| crystal | symmetry | functional | KR (300 K, r2SCAN+U) [GPa] |
|---|---|---|---|
| cobalt manganite | I4_1/amd, no. 141 | r2SCAN+U, Reuss's bound at 300 K | 144.3 |